## GaN, (Si_Ga + Ca_Ga) complex, charge +1, spin 1/2, about C1 symmetry, nucleus: Ga with 4 N at 1.93 to 1.96 Å, 1.96 Å from the atom with the most spin
hybrid DFT (HSE06) results
remark: the isotropic part lacks core polarization
principal value of A(⁶⁹Ga) closest to zero: -94.7 MHz
⁶⁹Ga A-tensor eigenvalue of intermediate magnitude: -97.8 MHz
gallium-69 hyperfine parameter along the principal axis of strongest coupling: -99.9 MHz

## monoclinic Ga2O3, (Li_i + Fe_Ga) complex, charge +1, spin 5/2, on the Ga site with 6 O at a mean 2.00 Å, about C1 symmetry, nucleus: Ga with 4 O at 1.83 to 1.86 Å, 3.3 Å from the atom with the most spin
hybrid DFT (HSE06) results
remark: the isotropic part lacks core polarization
principal value of A(⁶⁹Ga) closest to zero: 4.17 MHz
⁶⁹Ga A-tensor eigenvalue of intermediate magnitude: 4.77 MHz
gallium-69 hyperfine parameter along the principal axis of strongest coupling: 6.88 MHz

## InGaZnO4 (space group P2/m), point defect Ir_Ga, Ga and Zn ordered in rows, charge 0, spin 1, about Cs symmetry, nucleus: Ga with 5 O at 1.91 to 2.04 Å, 3.12 Å from the atom with the most spin
hybrid DFT (HSE06) results
remark: the isotropic part lacks core polarization
principal value of A(⁶⁹Ga) closest to zero: -13.7 MHz
⁶⁹Ga A-tensor eigenvalue of intermediate magnitude: -14.8 MHz
gallium-69 hyperfine parameter along the principal axis of strongest coupling: -14.9 MHz

## GaAs, point defect Pt_Ga, charge 0, spin 3/2, about Td symmetry, nucleus: Ga with 4 As at 2.45 to 2.46 Å, 8.01 Å from the atom with the most spin, mean of 12 alike
hybrid DFT (HSE06) results
remark: the ground state is unsure; the isotropic part lacks core polarization
principal value of A(⁶⁹Ga) closest to zero: 4.64 MHz
⁶⁹Ga A-tensor eigenvalue of intermediate magnitude: 4.68 MHz
gallium-69 hyperfine parameter along the principal axis of strongest coupling: 6.48 MHz

## GaP, (Vac_Ga + S_P) complex, charge 0, spin 1, about C3v symmetry, nucleus: Ga with 4 P at 2.34 to 2.37 Å, 2.34 Å from the atom with the most spin, mean of 3 alike
hybrid DFT (HSE06) results
remark: the isotropic part lacks core polarization
principal value of A(⁶⁹Ga) closest to zero: -22.3 MHz
⁶⁹Ga A-tensor eigenvalue of intermediate magnitude: -24.1 MHz
gallium-69 hyperfine parameter along the principal axis of strongest coupling: -25.4 MHz